formula, symmetry, system, method, remark, result
Hg1 Se1 Te2 Zn2, Imm2, +0.5% [010] uniaxial strain, HSE06, -, longest Hg bond length in the first coordination shell 2.803 angstrom; mean transverse strain ε_trans -0.150 %
Al4 As2 B1 Sb3, R3m, -, r2SCAN, -, volume 25.1 Å³/atom
Cd4 S7 Se1 Zn4, P3m1, -, PBEsol, -, formation energy -0.69 eV per atom
Au2 Cu1 In6 Pd3, R-3, -, r2SCAN, -, formation energy -0.35 eV per atom
As1 I4 Sb3 Te4, Cm, -, rVV10, -, harmonic mean of the directional hole effective masses 0.486 m₀; Voigt–Reuss–Hill shear modulus 10.26 GPa; Hill-averaged Young's modulus 26.63 GPa; maximum zone-centre vibrational frequency of the computational cell 175.4 cm-1; mixing energy relative to TeAsI and TeSbI in the P21/m structure 2.482 meV/atom; Voigt-Reuss-Hill Poisson ratio ν_VRH 0.298
Cs3K2AgSb2, R-3m, -, r2SCAN+D4, -, lowest Γ-point phonon frequency excluding acoustic modes (imaginary reported as negative) 35.60 cm-1; mean electronic dielectric constant ε_∞ 6.115; mean long-wavelength refractive index 2.473
Ba3 Ir1 O6, C2/m, -, PBEsol, not the ground state; without LO-TO splitting, highest optical phonon frequency at Γ 709 cm-1
Ag1 Hg2 S1 Sc1 Se3, Cm, -, PBEsol, doubtful, mean electronic dielectric constant ε_∞ 9.261; mean long-wavelength refractive index 3.043
Re1 Si1 Zr1, P-62m, -, LDA, -, DOS near E_F (about ±0.2 eV) 0.286 states/eV per atom
ordered Hf0.5Zr0.5O2, P-4m2, shear strain of +4.5% between the [001] and [110] directions, PET-OMAD-S (machine-learned potential), -, energy difference ΔE with respect to the unstrained lattice 2.473 meV/atom; shear stress σ_s 1.533 GPa
Al1 O6 Pb1 Sr1 Ta1, F-43m, -, r2SCAN, -, harmonic mean of the directional hole effective masses 0.972 m₀
C2 Nb4 S1 Sn1, P-6m2, -, PBEsol, -, volume 14.5 Å³/atom
Al1 B1 P1 Sb1, R3m, -, LAK, -, formation energy -0.17 eV per atom
Se2 Te1, C2/m, "+2% [001] uniaxial strain, lateral dimensions fixed", optPBE-vdW, -, energy difference ΔE with respect to the unstrained lattice 2.313 meV/atom; axial stress under uniaxial loading (tensile positive) 1.325 GPa
H1 O1 Se1 Y1, P21/m, (001)-plane biaxial strain: -4.5%, HSE06, -, computed VBM–CBM gap 2.71 eV
Zr2VC2N, P-3m1, -, MS2, -, formation energy -1.06 eV per atom